Calculated properties

Calculations on the (110) surface of K5InSe4 (space group Pmn21) with r2SCAN+rVV10 yield a surface formation energy of 0.29 J m-2.

With DFT-HSE06, we obtain for ZrSe₂S (space group #11) (carriers: electrons) a smallest principal electron effective mass (HSE06) of 0.10 mₑ, an effective mass m* of electrons along the axis of largest mass from the HSE06 hybrid functional of 3.64 mₑ, an assured DOS mass m_d* for electrons from HSE06 of 0.93 mₑ, a HSE06 Fermi surface complexity factor for electrons of 5.6, an assured electron complexity factor (HSE06) of 5.6 and a min[E_CB2(k) − E_CB1(k)] for k near the CBM (HSE06) of 0.15 eV.

With r2SCAN+U, we obtain for Ga₂V₄O₁₃ (space group #12) (remark: without LO-TO splitting) a maximum zone-center phonon frequency (no LO-TO splitting) of 1050 1/cm.

With DFT-r2SCAN, we obtain for ZnBe4Te4Se (space group R3m) (temperature: 300) a r2SCAN Boltzmann-transport lattice thermal conductivity κ_l along the best-conducting direction at 300 K of 33.71 W m⁻¹ K⁻¹, an isotropic average of the lattice thermal conductivity tensor at 300 K without isotopic disorder (phonon Boltzmann equation, r2SCAN meta-GGA) of 35.97 W m⁻¹ K⁻¹, a proportion of heat-carrying phonon scattering due to four-phonon interactions in an r2SCAN BTE calculation at 300 K of 11.0 %, a thermal-conductivity-weighted median phonon mean free path at 300 K from r2SCAN BTE calculations of 115.2 nm, a r2SCAN phonon thermal conductivity in the a direction at 300 K from Boltzmann transport theory of 33.71 W m⁻¹ K⁻¹ and a lattice thermal conductivity along the b axis at 300 K (BTE, r2SCAN) of 33.71 W m⁻¹ K⁻¹.

Calculations on Y2NiRh (space group Fm-3m) (spin-orbit: if heavy) with DFT-r2SCAN yield a 300 K resistivity of 8-nm-wide square nanowires from r2SCAN, corrected for spin-orbit interaction where applicable of 15.2 μΩ cm.

With DFT-r2SCAN, we obtain for Cs₂AuPO₄ (space group #9) a net magnetic moment μ of 0.00 μB/atom.

Calculations on B1 platinum monocarbide with G0W0@r2SCAN yield an inelastic lifetime τ of 2 eV electrons in the G0W0 approximation of 4.9 fs, a mean free path for inelastic scattering of 2 eV electrons at the G0W0 level of 6.3 nm, a mean free path for inelastic scattering of 5 eV electrons at the G0W0 level of 0.9 nm, a G0W0 quasiparticle lifetime of holes 2 eV below the Fermi level of 6.2 fs and a G0W0 hole inelastic mean free path at 2 eV of 2.0 nm.

Calculations on LiAuIn2Te4 (space group I-4) (temperature: 300) with Boltzmann equation in PET-MAD, on a structure that the potential relaxed and DFT didn't yield an average phonon linewidth-to-frequency ratio at 300 K from the Boltzmann transport equation with a machine-learned interatomic potential of 27.41 %.

Calculations on Al₃BC (space group #194) with DD-r2SCANH yield a computed electronic band gap of 1.09 eV.

With G0W0@HSE06 with spin-orbit coupling, we obtain for LiAgHg2CdTe4 (space group P-42m) (start: HSE06) an energy margin of the class assignment at the G0W0 level of 0.49 eV and an E_inv (G0W0, negative for inverted bands) of 0.49 eV.

Calculations on rock salt strontium polonide (temperature: 300, bands: hse06, carriers: electrons, doping: 19) with strained cells' stresses (r2SCAN+rVV10) yield a longitudinal elastic constant c_l (input to AMSET) of 60 GPa.

With DFT-r2SCAN, we obtain for the (110) surface of K2WO3(TeO3) (space group P213) an ionization energy of 5.52 eV.